DFT results

Crystal, Space group, Functional, Result
Ni₇Al, I4/mmm, "r2SCAN, with independent particles", "film k at 193 nm 1.98; n (film, λ = 193 nm) 1.40; thickness giving an optical density (OD) of 3 at a wavelength of 193 nm 55 nm"
orthorhombic MnNiGe, Pnma, "r2SCAN, with independent particles", "film k at 193 nm 1.92; n (film, λ = 193 nm) 1.75; thickness giving an optical density (OD) of 3 at a wavelength of 193 nm 56 nm"
Nd₃AsSe₂, Immm, "r2SCAN+rVV10, with independent particles", "film k at 193 nm 2.02; n (film, λ = 193 nm) 2.08; thickness giving an optical density (OD) of 3 at a wavelength of 193 nm 52 nm"
beta-Zr, Im-3m, "r2SCAN, with independent particles", "film k at 193 nm 1.98; n (film, λ = 193 nm) 0.76"
Sc₄AgZn₃, R3̄m, "r2SCAN, with independent particles", "film k at 193 nm 2.55; n (film, λ = 193 nm) 1.32; thickness giving an optical density (OD) of 3 at a wavelength of 193 nm 43 nm"
SrLa₅Bi₆, C2/m, "r2SCAN+rVV10, with independent particles", "film k at 193 nm 2.23; n (film, λ = 193 nm) 1.23; thickness giving an optical density (OD) of 3 at a wavelength of 193 nm 50 nm"
Fe₃Ni₁₃, P6̄m2, "r2SCAN, with independent particles", "film k at 193 nm 1.70; n (film, λ = 193 nm) 1.45; thickness giving an optical density (OD) of 3 at a wavelength of 193 nm 64 nm"
MoTe4Br, P-1, "r2SCAN+rVV10 with the gap of HSE06, with independent particles", "film k at 193 nm 1.43; n (film, λ = 193 nm) 1.53"